Calculated properties

With HSE, we obtain for InScAl2N4 (space group P3m1) (+1% biaxial strain in the (10-10) plane) a theoretical smallest direct gap of 2.557 eV.

With DFT-LDA, we obtain for niobium (Nb) a density of states within about 0.2 eV of the Fermi level of 1.459 states/eV per atom and a mean Fermi velocity of 5.805 10⁵ m/s.

Calculations on CaSrTi2O6 (space group Pmm2, No. 25) (+0.75% uniaxial deformation along [100]) with MACE-MPA-0 (machine-learned potential) yield a volume of 12.3 Å³ per atom.

Calculations on Sn2Si5Ge (space group P3m1) (-0.5% uniaxial strain along [11-20]) with r²SCAN yield a mean transverse strain of 0.102 %.

With PBE0@PBE, we obtain for 2H-aluminum phosphide a theoretical band gap of 3.32 eV. When AlP (zincblende, F-43m) is measured, the band gap is 2.43 eV (300 K, indirect).

Calculations on kesterite CZTS ((001) biaxial strain, ε∥ = -2.4%, ε⊥ = 0) with r²SCAN yield a theoretical band gap of 0.69 eV.

With r²SCAN, we obtain for InGa2AlSb4 (space group Pmm2, No. 25) (-0.5% uniaxial deformation along [100]) a volume of 30.4 Å³ per atom.

With r²SCAN, we obtain for Ta3VS10 (space group Amm2, No. 38) a density of 3.908 g/cm³, a mean distance to the nearest neighbour of 2.233 Å, a lattice constant a of 8.288 Å, a lattice constant b of 8.329 Å, a lattice constant c of 11.26 Å and a mean distance from the S site to its first shell of neighbours of 2.332 Å.

With PBE+D3(BJ), we obtain for aluminum nitride (AlN) (+2.4% (11-20) biaxial strain) a theoretical smallest direct gap of 3.874 eV. In the lab, unstrained AlN (P63mc) shows a band gap of 6.0 eV (direct).

With WC, we obtain for RuSi2 (space group Fm-3m, No. 225) (in the NiSi2 lattice) a theoretical band gap of 0.00 eV.

With PET-OMat-S (machine-learned potential), we obtain for Ba3Mg2Hf3Sb10 (space group Amm2, No. 38) an energy of formation of -0.38 eV per atom.

Calculations on CrNi3Tl2Se4 (space group P-4m2) (+1% uniaxial strain along [001]) with GGA-PBE yield a net moment of 0.22 μB per atom.

With GGA-PBE, we obtain for ordered Ge0.5Sn0.5C (space group R3m, No. 160) (+2.4% uniaxial deformation along [0001]) a lattice constant a of 3.417 Å, a lattice constant c of 17.96 Å, a density of 5.909 g/cm³, a mean distance to the nearest neighbour of 1.847 Å, a shortest distance from Ge to its first shell of neighbours of 2.104 Å and a longest distance from Ge to its first shell of neighbours of 2.104 Å.

With DFT-LDA, we obtain for Zn2SnGeN4 (space group Pc, No. 7) a hole mass (harmonic mean over directions) of 0.350 m_e.

Calculations on CaCdO2 (space group P4/mmm) with GGA-PBEsol yield a density of 5.814 g/cm³, a mean distance to the nearest neighbour of 2.358 Å, a lattice constant a of 3.343 Å, a lattice constant c of 4.716 Å and a mean distance from the Ca site to its 6 nearest neighbours of 2.362 Å.

With r²SCAN, we obtain for HfNiSi4 (space group P2/c, No. 13) (remark: doubtful: it includes the strain energy of another functional's geometry) an energy of formation of -0.18 eV per atom.

With GGA-PBEsol, we obtain for an atomically thin sheet of ordered AlSe0.5S0.5 an ionization potential of 6.06 eV.

With GGA-PBEsol, we obtain for LaRu2Ge2 (space group I4/mmm, No. 139) a density of 8.813 g/cm³, a mean distance to the nearest neighbour of 2.604 Å, a lattice constant a of 4.271 Å, a lattice constant c of 10.05 Å and a mean distance from the Ru site to its 4 nearest neighbours of 2.430 Å. When it is measured, a = 4.288, c = 10.133 Å (CeAl2Ga2 type).

Calculations on Sn2Si6CGe7 (space group P3m1) with PET-OMat-S (machine-learned potential) yield a volume of 22.2 Å³ per atom.

With PET-OMat-S+D3(BJ) (machine-learned potential), we obtain for zinc metatitanate (ZnTiO3) (space group Pna21, No. 33) a lowest optical phonon at the zone centre (negative if imaginary) of 83.53 cm⁻¹.

Calculations on Ag5NiSn2 (space group Pmm2, No. 25) with GGA-PBEsol yield a theoretical band gap of 0.00 eV.

With GGA-PBEsol, we obtain for InGaNAs (space group R3m, No. 160) ((11-20) biaxial strain, ε∥ = +2%, ε⊥ = 0) a density of states within about 0.2 eV of the Fermi level of 0.328 states/eV per atom and a mean in-plane stress, positive in tension of 3.368 GPa.

Calculations on ScCu2InO4 (space group C2/m, No. 12) (-1.5% uniaxial deformation along [001]) with r²SCAN (remark: doubtful) yield a hole mass (harmonic mean over directions) of 3.147 m_e.

Calculations on GaBP2 (space group P-4m2, No. 115) (at a pressure of 1.5 GPa) with r²SCAN yield a lowest optical phonon at the zone centre (negative if imaginary) of 178.7 cm⁻¹.